HSE06 hybrid DFT run on quartz (SiO2) in P3221, trigonal, Si_i defect, spin magnetic moments of 0 and 1 μB in charge states +4 and +3, respectively, metastable in charge state +4 (remark: one charge is never the lowest (negative U); an unsure charge correction) finished: configuration-coordinate difference ΔQ between the q = +4 and q = +3 equilibrium geometries = 8.53 amu^½ Å, largest atom displacement on changing charge state, +4/+3 = 0.69 angstrom
DD-r2SCAN run on 4H-SiC in P63mc, hexagonal, Pt_Si defect, at the h site of Si, total magnetic moment 1 μ_B for q = +1 and 2 μ_B for q = 0 (remark: the spin is unsure) finished: configuration-coordinate difference ΔQ between the q = +1 and q = 0 equilibrium geometries = 0.79 amu^½ Å, largest atom displacement on changing charge state, +1/0 = 0.08 angstrom
HISS run on monoclinic HfO2 in P21/c, monoclinic, O_i defect, overall spin moment 0 μB when the defect charge is +2, 1 μB when it is +1 finished: configuration-coordinate difference ΔQ between the q = +2 and q = +1 equilibrium geometries = 5.13 amu^½ Å, largest atom displacement on changing charge state, +2/+1 = 0.55 angstrom
HSE06 hybrid DFT run on diamond cubic Si in Fd-3m, Au on Si's site next to Sb on Si's site, net spin 2 μB at charge 0 and 1 μB at charge -1 (remark: the spin is unsure) finished: configuration-coordinate difference ΔQ between the q = 0 and q = -1 equilibrium geometries = 2.84 amu^½ Å, largest atom displacement on changing charge state, 0/-1 = 0.15 angstrom
r2SCAN meta-GGA run on wurtzite GaN, Sb_N defect, overall spin moment 1 μB when the defect charge is +3, 2 μB when it is +2 (remark: the spin is unsure; one charge would lose its carrier to a band) finished: configuration-coordinate difference ΔQ between the q = +3 and q = +2 equilibrium geometries = 6.70 amu^½ Å, largest atom displacement on changing charge state, +3/+2 = 0.56 angstrom
r2SCAN meta-GGA run on monoclinic ZnGaInO4 in P2/m, monoclinic, Zn_Ga defect, ordered cation arrangement, net magnetization 1 μB (q = 0), 0 μB (q = -1) finished: configuration-coordinate difference ΔQ between the q = 0 and q = -1 equilibrium geometries = 1.16 amu^½ Å, largest atom displacement on changing charge state, 0/-1 = 0.12 angstrom
DD-r2SCAN run on α-Al2O3, Ga_Al defect, overall spin moment 0 μB when the defect charge is 0, 1 μB when it is -1 (remark: one charge is never the lowest (negative U)) finished: configuration-coordinate difference ΔQ between the q = 0 and q = -1 equilibrium geometries = 2.45 amu^½ Å, largest atom displacement on changing charge state, 0/-1 = 0.20 angstrom
HISS run on β-Si3N4, Nb_Si defect, overall spin moment 1 μB when the defect charge is 0, 2 μB when it is -1 finished: configuration-coordinate difference ΔQ between the q = 0 and q = -1 equilibrium geometries = 1.90 amu^½ Å, largest atom displacement on changing charge state, 0/-1 = 0.16 angstrom